Calculations on BeZnPbSiAs<sub>4</sub> [I-4, no. 82] with HSE12 yield a computed direct gap E<sub>g</sub>,dir of 1.244 eV.
With N12, we obtain for Ca<sub>2</sub>ZnHgAs<sub>2</sub> [Cm, no. 8] an energy relative to the composition-weighted average of CaZnAs and CaHgAs in their C2/m forms of -11.06 meV/atom.
Calculations on Rb<sub>3</sub>AgTe [P6<sub>3</sub>/m, no. 176] with SevenNet-l3i5 (machine-learned potential) yield a c<sub>44</sub> of 4.37 GPa and an isotropic Poisson ratio (VRH) of 0.421.
Calculations on Hf<sub>3</sub>VO<sub>8</sub> [Immm, no. 71] with r²SCAN (remark: doubtful: the cell and its end members may not have kept one structure) yield an energy relative to the composition-weighted average of VO<sub>2</sub> and HfO<sub>2</sub> in their P42/mnm forms of 55.43 meV/atom.
Calculations on Ga<sub>2</sub>AlAsSb<sub>2</sub> [I-4m2, no. 119] with r²SCAN yield a cell volume per atom of 21.9 Å3/atom.
Calculations on Cs<sub>4</sub>ZnSb<sub>2</sub> [R-3m, no. 166] with HSE06 yield a cell volume per atom of 54.1 Å3/atom.
With GGA-PBEsol, we obtain for CsInSe [C2/m, no. 12] a cell volume per atom of 39.5 Å3/atom.
Experimentally, unstrained SnO2 (phase not stated) has a band gap of 3.6 eV (bulk, approximate). With HISS, we obtain for pyrite-type tin dioxide (+1.5% shear, axes [110] and [001]) a computed energy gap of 4.07 eV.
With r²SCAN, we obtain for RbCl<sub>2</sub>F [P4/mmm, no. 123] (uniaxial strain ∥ [100]: +0.5%) a cell volume per atom of 27.0 Å3/atom.
Calculations on ZrTiCSe [P-6m2, no. 187] with HISS yield a near-Fermi-level density of states (DOS, window half-width ≈ 0.2 eV) of 0.199 states/eV per atom.
Calculations on CaMg<sub>5</sub>Se<sub>6</sub> [C2/m, no. 12] (biaxial ε<sub>∥</sub> = +1%, (100) plane) with r²SCAN yield a lowest optical-branch frequency at the BZ center (negative for an imaginary mode) of 89.21 cm-1, a mean clamped-ion dielectric constant of 5.690 and a n<sub>∞</sub> (orientational average) of 2.385.
Calculations on AgY2 [P4/mmm] with MS-B86bl yield a computed energy gap of 0.00 eV.
Calculations on RbNaZn2As2 [P-3m1] with r²SCANh yield a computed direct gap E<sub>g</sub>,dir of 1.344 eV.
Calculations on Ag<sub>2</sub>CuAsS<sub>4</sub> [I-4, no. 82] with MACE-MPA-0 (machine-learned potential) yield a c<sub>44</sub> of 20.38 GPa, an isotropic Poisson ratio (VRH) of 0.368, a v<sub>L</sub> (polycrystal) of 3.951 km s⁻¹, a polycrystalline transverse sound velocity of 1.804 km s⁻¹ and a Debye temperature Θ<sub>D</sub> from the average sound velocity of 217.5 K.
With HSE06, we obtain for Mn3Pb [P63/mmc] (remark: doubtful; without LO-TO splitting) a highest optical phonon frequency at Γ of 200 cm-1.
With PET-OMAD-S (machine-learned potential), we obtain for Pt<sub>3</sub>Pd<sub>3</sub>Ge<sub>2</sub>Si [P-6, no. 174] a Voigt–Reuss–Hill shear modulus of 47.92 GPa, an E<sub>VRH</sub> of 132.6 GPa, a c<sub>11</sub> of 269.0 GPa, a c<sub>12</sub> of 181.2 GPa, a c<sub>13</sub> of 158.8 GPa and a c<sub>33</sub> of 201.7 GPa.